| Crystal | Symmetry | Theory | Result |
|---|---|---|---|
| Bi2S3 | R-3m | r2SCAN+rVV10 | mean vibrational wavenumber of the Bi sublattice 76 cm-1; mean vibrational wavenumber of the S sublattice 198 cm-1 |
| SrLaNiO4 | Cmcm, no. 63 | r2SCAN+U | mean vibrational wavenumber of the Sr sublattice 152 cm-1; mean vibrational wavenumber of the La sublattice 128 cm-1; mean vibrational wavenumber of the Ni sublattice 298 cm-1; mean vibrational wavenumber of the O sublattice 333 cm-1 |
| Ca2PtN2 | I4/mmm, no. 139 | DFT (r2SCAN) | mean vibrational wavenumber of the Ca sublattice 207 cm-1; mean vibrational wavenumber of the Pt sublattice 111 cm-1; mean vibrational wavenumber of the N sublattice 439 cm-1 |
| InMoO4 | C2/c, no. 15 | r2SCAN+U | mean vibrational wavenumber of the In sublattice 152 cm-1; mean vibrational wavenumber of the Mo sublattice 257 cm-1; mean vibrational wavenumber of the O sublattice 443 cm-1 |
| YMnGeO5 | P-1, no. 2 | r2SCAN+U | mean vibrational wavenumber of the Y sublattice 172 cm-1; mean vibrational wavenumber of the Mn sublattice 281 cm-1; mean vibrational wavenumber of the Ge sublattice 301 cm-1; mean vibrational wavenumber of the O sublattice 453 cm-1 |
| BaAl2P2 | P21/c | DFT (r2SCAN) | mean vibrational wavenumber of the Ba sublattice 79 cm-1; mean vibrational wavenumber of the Al sublattice 277 cm-1; mean vibrational wavenumber of the P sublattice 253 cm-1 |
| Sr2MnAsO6 | I4/m | r2SCAN+U | mean vibrational wavenumber of the Sr sublattice 144 cm-1; mean vibrational wavenumber of the Mn sublattice 273 cm-1; mean vibrational wavenumber of the As sublattice 293 cm-1; mean vibrational wavenumber of the O sublattice 405 cm-1 |
| Ca3PtO6 | R-3, no. 148 | DFT (r2SCAN) | average phonon frequency ⟨ω⟩ 325 cm-1; Debye temperature from the mean lattice vibrational frequency 624 K; width of the widest forbidden frequency range between phonon bands 34 cm-1; zero-point energy correction 60.5 meV per atom; gravimetric heat capacity at constant volume (298 K) 0.485 kJ/(kg K) |
| Eu4OBr6 | P63mc | r2SCAN+rVV10 | mean vibrational wavenumber of the Eu sublattice 86 cm-1; mean vibrational wavenumber of the O sublattice 347 cm-1; mean vibrational wavenumber of the Br sublattice 100 cm-1 |
| NiNb2O6 (nickel niobate) | P321, no. 150 | r2SCAN+U | mean vibrational wavenumber of the Ni sublattice 226 cm-1; mean vibrational wavenumber of the Nb sublattice 242 cm-1; mean vibrational wavenumber of the O sublattice 444 cm-1 |
| Ag3ZnF6 | P2_1/c, no. 14 | DFT (r2SCAN) | mean vibrational wavenumber of the Ag sublattice 100 cm-1; mean vibrational wavenumber of the Zn sublattice 187 cm-1; mean vibrational wavenumber of the F sublattice 235 cm-1 |
| Ag6AlF12 | R-3 | DFT (r2SCAN) | average phonon frequency ⟨ω⟩ 211 cm-1; Debye temperature from the mean lattice vibrational frequency 404 K; width of the widest forbidden frequency range between phonon bands 134 cm-1; zero-point energy correction 39.2 meV per atom; gravimetric heat capacity at constant volume (298 K) 0.470 kJ/(kg K) |
| K4PtAs2 | R-3m, no. 166 | r2SCAN+rVV10 | average phonon frequency ⟨ω⟩ 106 cm-1; Debye temperature from the mean lattice vibrational frequency 203 K; width of the widest forbidden frequency range between phonon bands 93 cm-1; zero-point energy correction 19.6 meV per atom; gravimetric heat capacity at constant volume (298 K) 0.339 kJ/(kg K) |
| MnScGaS4 | Pnma, no. 62 | DFT (r2SCAN) | mean vibrational wavenumber of the Mn sublattice 132 cm-1; mean vibrational wavenumber of the Sc sublattice 196 cm-1; mean vibrational wavenumber of the Ga sublattice 181 cm-1; mean vibrational wavenumber of the S sublattice 242 cm-1 |
| La6WO12 | R-3, no. 148 | DFT (r2SCAN) | mean vibrational wavenumber of the La sublattice 139 cm-1; mean vibrational wavenumber of the W sublattice 175 cm-1; mean vibrational wavenumber of the O sublattice 369 cm-1 |
| HfH2S | R3m, no. 160 | DFT (r2SCAN) | mean vibrational wavenumber of the Hf sublattice 144 cm-1; mean vibrational wavenumber of the H sublattice 1113 cm-1; mean vibrational wavenumber of the S sublattice 301 cm-1 |